Computed values

ωB97M-V/SMD//B3LYP-D4 predicts that the aqueous oxidation of the Si-Sn bond of SiH3-SnH3 (a cluster model of SiGeSn) by HO2⁻ (3 further explicit waters, etchant at 1 mol/L, multistep oxidation) (remark: this method missed its lab check) has an electronic energy of the first intermediate relative to the separated reactants (adduct) of -35.7 kJ/mol, an electronic energy of the second intermediate relative to the separated reactants (with the bond broken and a new group on the center) of -63.3 kJ/mol and an electronic energy of the third transition state relative to the separated reactants (Sn-O forms and O-O breaks) of -15.7 kJ/mol.